First-principles data

formula; symmetry; system; theory; remark; result
monoclinic HfO2; P21/c; Sr on Hf's site next to Ta on Hf's site, charge 0, spin 1/2, about C1 symmetry, nucleus: Hf with 7 O at 2.03 to 2.27 Å, 3.89 Å from the atom with the most spin; PBEsol on HSE06 geometries; -; net spin on the atom (in its Voronoi cell) 0.007 electrons
ordered Ga0.25Al0.75P; P-43m, no. 215; Au interstitial, chemically ordered alloy; G₀W₀@r²SCAN + r²SCAN relaxation energies; "a lower state may be missing; spin-orbit coupling matters here, and is left out; less sure for a partly filled d or f shell; a charge may not be stable; not converged with the cell's size; not checked against measurements"; "transition level above valence band (+1/0) 1.83 eV; transition level above valence band (0/-1) 1.85 eV"
amorphous In-Zn oxide (In:Zn = 2:1); -; "O atom (bonded to 2 In and 2 Zn; 2.89 Å from the defect) at an O vacancy holding one H (charge -1; as H on metal; the missing O was bonded to 2 In and 1 Zn; nearest metals In at 1.4 Å, In at 2.0 Å, Zn at 3.1 Å, Zn at 3.2 Å and In at 3.7 Å)"; r²SCAN; "such values missed their lab check; a learned potential made the glass; metals trap two of the electrons, and in HSE06 such forms are almost never as stable as charge +1; includes a lasting rearrangement of the glass"; "quadrupole coupling C_Q of ¹⁷O 2.37 MHz; field-gradient asymmetry η 0.71"
the reaction TaI5* → TaI4* + I* on Al-terminated Al3Ta(110) precovered with 17.2 H per nm²; -; 1.4 nm² cell; rev-vdW-DF2; "this method missed its lab check on clean surfaces' barriers; the surface itself rearranges; the search may have missed a lower arrangement of the layer; may include a further rebuilding of the surface; any barrier to entering the layer is left out"; energy of the transition state relative to the gas-phase reactant -1.87 eV
MoH2(O)2···SiH3F product complex formed by gas-phase ligand exchange between MoH(O)2F and SiH4; -; singlet state; PBE0-D3(BJ)//ωB97X-D3(BJ); not checked against measurements; enthalpy at 298 K relative to the separated reactants 4.5 kJ/mol
F⁻(aq) with NH4⁺(aq) cleaving the Si-Si bond of SiH(OH)-Si on an edge of a ten-atom silicon cluster capped with H modelling a (100) surface; -; explicit solvation by 3 extra waters, 1 molar etchant in preassociated form, associative channel; PBE0-D3(BJ)/SMD//B3LYP-D4; this method missed its lab check; Gibbs energy of the product complex relative to the separated reactants (25 °C) -33.8 kJ/mol
amorphous GaZnO_x (Ga/Zn = 2/1); -; "Zn atom (bonded to 4 O; 3.89 Å from the defect) at interstitial H (charge -1; as H on metal; nearest metals Ga at 1.6 Å, Zn at 1.9 Å, Ga at 3.0 Å, Ga at 3.3 Å and Ga at 3.6 Å)"; HSE06 on r²SCAN geometries; "such values missed their lab check; a learned potential made the glass; usually not the lowest form at this charge; includes a lasting rearrangement of the glass; the sign means little, as η is near 1"; quadrupole coupling C_Q of ⁶⁷Zn 13.2 MHz
zinc and titanium co-doped Al0.75Sc0.25N, rocksalt phase, at 8.33% and 8.33% of the cation sites, respectively; -; no applied stress, one SQS realization with cell contents Al28Sc12Ti4Zn4N48; r²SCAN+rVV10; -; "effective coordination number of Ti 5.8; mean bond length of Ti 2.072 Å; effective coordination number of N 5.7; mean bond length of N 2.090 Å"
gaseous MoH(CO); -; name: carbonylhydridomolybdenum; binary-encounter-Bethe (BEB) theory on G0W0 levels//ωB97X-D3(BJ); not checked against measurements; "total electron-impact ionization cross section at 70 eV 9.86 Å²; total electron-impact ionization cross section at 100 eV 9.52 Å²; total electron-impact ionization cross section at 200 eV 7.58 Å²; total electron-impact ionization cross section at 500 eV 4.49 Å²; total electron-impact ionization cross section at 1000 eV 2.74 Å²"
amorphous 3:1:1 indium-gallium-zinc oxide; -; "In atom (bonded to 5 O; 2.75 Å from the defect) at interstitial H (charge +1; as a hydroxyl; nearest metals Zn at 2.3 Å, Zn at 2.5 Å, In at 2.6 Å, In at 2.8 Å and In at 2.8 Å)"; r²SCAN; "such values missed their lab check, which had only other elements; a learned potential made the glass; includes a lasting rearrangement of the glass"; "quadrupole coupling C_Q of ¹¹⁵In 161 MHz; field-gradient asymmetry η 0.57"
galena (PbS); Fm-3m; C on Pb's site; DD-RSH-CAM; this charge state isn't settled; "distance from the C atom to its nearest neighbour, S (charge +2) 1.70 Å; displacement of the C atom from the lattice site (charge +2) 1.42 Å"
amorphous Hf2Si2O5N2; -; one Ar atom; r²SCAN on r²SCAN+rVV10 geometries; "not checked against measurements; a learned potential made the glass; in some cells what the saddle joins is unconfirmed, or the top is approximate, as no saddle converged"; barrier to permeation (highest point of the easiest path through the glass, relative to the free gas, median over 5 cells) 3.70 eV
reaction Mo(CH2CHCH2)Cp(CO)2* → Mo(CH2CHCH2)Cp(CO)* + CO* on Mo(110) precovered with 4.6 NH per nm²; -; A = 1.75 nm²; rev-vdW-DF2; "this method missed its lab check on clean surfaces' barriers; the barrier may be too high, as the path starts above the reactants' lowest state"; "activation barrier from the adsorbed reactant 0.67 eV; energy of the transition state relative to the gas-phase reactant -4.10 eV; energy of the transition state less that on the clean surface, both relative to the gas 0.69 eV"
a-InGaZnO4 (cooling rate 270 K/ps); -; "In atom (bonded to 5 O; 3.35 Å from the defect) (the higher in coupling of 2 such) at an O vacancy with one H 4.6 Å away (charge +1; as H on metal; the missing O was bonded to 1 In and 3 Zn; the metals nearest to the vacant site are Zn at 1.9 Å, Zn at 2.3 Å, In at 2.6 Å, Zn at 2.9 Å and Ga at 3.2 Å)"; r²SCAN; "such values missed their lab check, which had only other elements; a learned potential made the glass; includes a lasting rearrangement of the glass"; "quadrupole coupling C_Q of ¹¹⁵In 294 MHz; field-gradient asymmetry η 0.29"
the reaction CH3C(CH3)CH3* → CH3C(CH2)CH3* + H* on Hf/N-terminated HfN(100); -; -; rev-vdW-DF2; -; "C-H distance in the transition state (breaking bond) 1.79 Å; magnitude of the transition state's imaginary frequency (rigid slab) 697 cm-1; net Bader charge on the adsorbate in the transition state -0.69 e; zero-point correction to the forward barrier -0.15 eV"
amorphous InGaO_x (In/Ga = 2/1); -; "O atom (bonded to 4 In; 3.12 Å from the defect) at an O vacancy holding one H (charge +1; as H on metal; the missing O was bonded to 2 In and 1 Ga; nearest metals In at 1.9 Å, Ga at 2.0 Å, In at 2.5 Å, In at 3.4 Å and In at 3.4 Å)"; r²SCAN; "such values missed their lab check; a learned potential made the glass; the sign means little, as η is near 1"; "quadrupole coupling C_Q of ¹⁷O -1.75 MHz; field-gradient asymmetry η 0.95"
diamond-cubic germanium; Fd-3m, no. 227; substitutional Sb impurity neighboring a substitutional Ga impurity, lowest formation energy configuration for each q; HSE; -; "relaxation volume (charge 0) 11.8 Å³; slope of the formation energy with tensile biaxial strain in the (001) plane (charge 0) -70 meV/%; slope of the formation energy with tensile strain under uniaxial stress along [110] (charge 0, minimum over orientations) -35 meV/%; slope of the formation energy with tensile strain under uniaxial stress along [110] (charge 0, maximum over orientations) -33 meV/%"
wurtzite aluminium nitride; P63mc, no. 186; missing Al atom neighboring a Sc-for-Al substitution, charge -2, spin 1/2, about C1 symmetry, nucleus: Al with 4 N at 1.88 to 1.90 Å, 4.6 Å from the atom with the most spin; r²SCAN on HSE06 geometries; -; "quadrupole coupling eQVzz/h of ²⁷Al 2.14 MHz; net spin on the atom (in its Voronoi cell) 0.004 electrons"
gas-phase reaction WCl5(NHMe2) → WCl5 + HNMe2; -; -; ωB97M-V//PBE0-D3(BJ); "this method missed its lab check; spin-orbit coupling is treated only roughly"; Gibbs energy of reaction at 700 K and 1 bar 7 kJ/mol
initially bare Al(111), then modified (added Br: 4.8 per nm²); -; recoil ejection of Br from the surface, kick along the outward normal to the Br atom, which has 1 Br-Al bond to the surface and is outermost, 0.83 nm² cell at 0 K, one trajectory after a recoil of 3.912 eV, the departing fragment being the kicked atoms with any ligands that hung on them, less any that have broken away; r²SCAN molecular dynamics; -; "greatest force pulling the departing fragment back 1.76 eV/Å; rise of the departing fragment at the greatest force 1.31 Å"
gaseous [CuBr]2; -; name: copper monobromide dimer; binary-encounter-Bethe (BEB) theory on G0W0 levels//ωB97X-D3(BJ); not checked against measurements; "electron-impact ionization rate coefficient (Maxwellian electrons, kT = 2 eV) 4.4e-16 m³/s; electron-impact ionization rate coefficient (Maxwellian electrons, kT = 3 eV) 3.3e-15 m³/s; electron-impact ionization rate coefficient (Maxwellian electrons, kT = 5 eV) 1.9e-14 m³/s; electron-impact ionization rate coefficient (Maxwellian electrons, kT = 10 eV) 9.3e-14 m³/s"
amorphous GaZnO_x (Ga/Zn = 1/1); -; "O atom (bonded to 2 Ga and 1 Zn; 2.10 Å from the defect) at interstitial H (charge +1; as a hydroxyl; nearest metals Zn at 2.4 Å, Ga at 2.4 Å, Zn at 2.4 Å, Ga at 2.6 Å and Zn at 3.0 Å)"; LAK on r²SCAN geometries; "such values missed their lab check; a learned potential made the glass"; quadrupole coupling C_Q of ¹⁷O 4.01 MHz
clean m-ZrO2(-111); -; "surface O atom (bonded to 2 Zr, and to Si of the adsorbate; level with the adsorbate-free surface's top heavy atom) beside intact adsorbed Si2H6, at a coverage of 0.75/nm²"; HSE06 ΔSCF on r²SCAN+rVV10 geometries; "its lab check passed, but had no case like this; at best metastable, as a reacted form is lower"; "core-level O 1s binding energy (from the vacuum level of the adsorbate-free surface, calibrated to one measured line) 535.11 eV; core-level O 1s binding-energy shift (relative to the substrate's own line) -0.07 eV"
α-aluminium oxide; -; Zn-for-Al substitution neighboring a F-for-O substitution, charge +1, spin 1/2, about C1 symmetry, nucleus: O with 3 Al at 1.88 to 1.89 Å and 1 Zn at 2.17 Å, 2.57 Å from the atom with the most spin; r²SCAN on HSE06 geometries; in a test radical the isotropic part was over 25% off the all-electron value; "isotropic ¹⁷O hyperfine coupling a -14.4 MHz; axial ¹⁷O hyperfine coupling b (A∥ = a + 2b) -11.2 MHz"